DFT results

monoclinic BiSb5Se6Te3 (Cm), 2D sheet, 1-layer slab by r2SCAN+D3(BJ) → mean nearest-neighbor separation 2.860 Å, out-of-plane distance between the outermost atoms 7.199 Å, a-axis length 4.112 Å, b-axis lattice constant 21.41 Å
orthorhombic NbPdSi (Pnma), vanadium replacing Nb, 12.5% V-doped by TM → DOS within ~0.4 eV of EF 0.588 states/eV per atom
orthorhombic Y3CuO (Cmcm), neutral antisite Y on the Cu sublattice, vs. pure elements, 30 atoms/cell by r2SCAN+rVV10 → ΔEf 2.33 eV
orthorhombic Ir3Zn2Ga (010) (Cmmm), film thickness 12.7 Å by r2SCAN meta-GGA → work function 5.03 eV
trigonal U2PN2 (P-3m1) by DFT (PBEsol) → DOS within ~0.4 eV of EF 1.761 states/eV per atom, spin polarisation near the Fermi level 26.83 %, largest local magnetic moment (spin contribution) 0.506 μ_B [experiment: ordered moment 1.7 μB (for U, 4.2 K)]
hexagonal BaY3Ru (P6_3/mmc) by HSE06 hybrid DFT → DOS within ~0.2 eV of EF 0.827 states/eV per atom
monoclinic SnBi2Sb (C2/m) by r2SCAN meta-GGA → a-axis length 7.858 Å, b-axis lattice constant 4.459 Å, unit-cell parameter c 7.665 Å, ρ_calc 8.616 g cm⁻³, mean nearest-neighbor separation 3.157 Å, avg. distance from Sb to its 6 NNs 3.177 Å
LaMnAl3 (Pm-3m), neutral Al-on-La antisite, 40-atom cell by DFT (PBEsol) → DOS within ~0.4 eV of EF 0.408 states/eV per atom
Ti3Pt2NiGe3 (P3m1) by r2SCAN meta-GGA → average electron effective mass 1.97 m₀
cubic CsLiSeO4 (F-43m) by DFT-LDA → computed widest band gap in the vicinity of the Fermi level 4.079 eV, computed occupied-unoccupied gap 4.079 eV
TiHf2NbO8 (Cmmm), neutral Li interstitial, 24-atom cell by DFT (PBEsol) → DOS within ~0.4 eV of EF 0.393 states/eV per atom, spin polarisation near the Fermi level 48.29 %, cell spin magnetic moment 2.95 μ_B, largest local magnetic moment (spin contribution) 0.478 μ_B
trigonal GaAl5P4As2 (P3m1), neutral antisite Al on the As sublattice (next to 4 Al), cell size N_atoms = 36 by r2SCAN meta-GGA → average outward displacement of the defect's nearest neighbors 0.085 Å, maximum atomic displacement in the host lattice 0.197 Å
rhombohedral Ba3Mg2Al7 (R-3m), Hg replacing Al (6-fold site), site fraction 1/28 by HSE06 hybrid DFT (remark: doubtful) → substitutional energy -0.19 eV
tetragonal KBrF4 (I4/mcm), Ba replacing K, site fraction 1/4 by DFT-LDA → computed widest band gap in the vicinity of the Fermi level 1.661 eV, computed occupied-unoccupied gap 0.000 eV
tetragonal SnZnHg2S4 (P-42m) by DFT (PBEsol) → computed band gap Eg 0.16 eV
tetragonal La2Pt3AgSn4 (P-4m2), Ge replacing Sn (site 2 of 3), site fraction 1/16 by r2SCAN meta-GGA → DOS within ~0.4 eV of EF 0.427 states/eV per atom
Al4P3As (I-42m) by r2SCAN meta-GGA → computed widest band gap in the vicinity of the Fermi level 1.747 eV, computed occupied-unoccupied gap 1.747 eV
orthorhombic ScAgTe2O8 (010) (Cmmm), film thickness 10.7 Å by r2SCAN meta-GGA → mean nearest-neighbor separation 1.975 Å, slab thickness between the outermost nuclei 9.771 Å, minimum interatomic distance 1.859 Å
Mg2Cd5ZnS8 (Cm), neutral S vacancy (site 6 of 8), 32-atom cell by GW (G0W0@PBEsol) → computed widest band gap in the vicinity of the Fermi level 2.464 eV, computed occupied-unoccupied gap 2.464 eV
trigonal Hf2ZrSnSe8 (P3m1), In replacing Sn, site fraction 1/4 by PET-OMat-S+D3(BJ) (machine-learned potential) → substitutional energy 0.40 eV
monoclinic CoRh2Pd12 (C2/m) by HISS (remark: doubtful: the cells may be in different spin or electronic states, so their differences needn't come from the stated change) → net magnetic moment μ 0.67 μB/atom
trigonal Hf2PtS4Se2 (P3m1), neutral antisite Se on the S sublattice (site 1 of 4), cell size N_atoms = 36 by HSE06+D3(BJ) → computed widest band gap in the vicinity of the Fermi level 1.027 eV, computed occupied-unoccupied gap 1.027 eV
rhombohedral Sc4Ag2ZnAl (R-3m) by DFT-LDA → DOS within ~0.4 eV of EF 0.991 states/eV per atom
monoclinic NbWS2Se2 (C2/m) by HSE06+D3(BJ) → computed band gap Eg 0.00 eV